First-principles data

compound  space group  method  result
Ba6Pd3O  Cmc2_1  r²SCAN  Fermi-level DOS projected onto Ba 5d orbitals (per eV per Ba atom) 0.72; Fermi-level DOS projected onto Pd 4d orbitals (per eV per Pd atom) 0.069; Fermi-level DOS projected onto O 2p orbitals (per eV per O atom) 0.098
Cs3Ag2PuCl9  P-3m1  r²SCAN+rVV10  modulus of the Pu atomic spin moment with SO coupling 3.94 μ_B
Mn3VS8  P6_3mc  r²SCAN  plasma frequency 0.91 eV; rms Fermi velocity ⟨v_F²⟩^(1/2) 1.43 ×10⁵ m/s; resistivity–mean free path product (ρλ) 91.8 ×10⁻¹⁶ Ω m²; minimum plasma energy ħω_p 0.84 eV; max. plasma freq. 1.05 eV; product of bulk resistivity and mean free path (ρ0λ) along the optimal axis 71.8 ×10⁻¹⁶ Ω m²
C22H36N2O8S2  P-1  r²SCAN+rVV10  S NQCC (absolute value) 2.10 MHz; highest zero-field quadrupole resonance frequency of the S nuclei 1.06 MHz
YPd4Ga6  P-6m2  r²SCAN  interband contribution to ε2 at 3 eV 8.7; interband contribution to ε2 at 5 eV 7.0
Zr6ZnAl  P4/mmm  r²SCAN  B0 99 GPa
Ge2Nb2O7  P2_1  r²SCAN  hydrostatic pressure coefficient of the energy gap -65.7 meV/GPa; computed dE_g/d ln V 4.61 eV; computed volume deformation potential of the minimum direct band gap 4.54 eV; bulk modulus B 70.1 GPa
Rb2SrU2O7  I4/mmm  r²SCAN+U shifted to the HSE06 gap  photon energy hν at the 1 per micron onset of direct absorption 5.17 eV; computed absorption onset relative to the band gap 1.40 eV; photon energy hν at the 10 per micron onset of direct absorption 5.51 eV; direct optical absorption coefficient α at λ = 589 nm 0.00 per μm; maximum theoretical PV efficiency for a 0.5-micrometer-thick absorber (direct absorption only) 0.1 %
Cs2NaVS4  P2_1/m  HSE  computed bandgap 2.64 eV
CePdIn  P-62m  r²SCAN  worst-axis resistivity scaling figure of merit ρ0 × λ 29.5 ×10⁻¹⁶ Ω m²
KLiP2O6  C2/c  r²SCAN  average Bader charge of K 0.90 e; average Bader charge of Li 0.91 e; average Bader charge of P 3.86 e; average Bader charge of O -1.59 e
Na2InAlS4  I-4  r²SCAN+rVV10  stiffness coefficient c11 76.9 GPa; stiffness coefficient c12 30.0 GPa; stiffness coefficient c13 32.6 GPa; stiffness coefficient c33 28.4 GPa; stiffness coefficient c44 20.5 GPa; stiffness coefficient c66 2.6 GPa